{"compound": "solid Si8H8O12 (SMILES O1[SiH]2O[SiH]3O[SiH]4O[SiH]1O[SiH]1O[SiH](O2)O[SiH](O3)O[SiH](O4)O1)", "system": "molecular solid crystallizing in R-3, primitive cell containing 1 formula unit", "method": "rev-vdW-DF2", "remark": "this method missed its lab check on differences between like compounds", "zero-point energy change on sublimation [kJ/mol]": -3.0}
{"compound": "the sublimation Al2(C7H10F6NO2)2(Me)4(s) → Al2(C7H10F6NO2)2(Me)4(g) (C7H10F6NO2 has SMILES COCCNCC([O-])(C(F)(F)F)C(F)(F)F)", "system": "molecular crystal, space group P21/c, 2 formula units per primitive cell, hypothetical packing copied from the In analogue", "method": "rev-vdW-DF2", "remark": "this method missed its lab check on differences between like compounds", "zero-point energy change on sublimation [kJ/mol]": -4.0}
{"compound": "solid GeBr4", "system": "molecular crystal, space group P21/c, 4 formula units per primitive cell", "method": "rev-vdW-DF2", "remark": "this method missed its lab check on differences between like compounds", "zero-point energy change on sublimation [kJ/mol]": -1.2}
{"compound": "HgBr2 as a crystalline solid", "system": "molecular crystal, space group Cmc21, 2 formula units per primitive cell", "method": "rev-vdW-DF2", "remark": "this method missed its lab check on differences between like compounds", "zero-point energy change on sublimation [kJ/mol]": -0.9}